First-principles data

orthorhombic Ca2Ag2Al in Immm by r2SCAN meta-GGA -> V/N 23.9 Å^3/atom
PbSn3Se4 in Cmmm by SOGGA11 -> V/N 26.3 Å^3/atom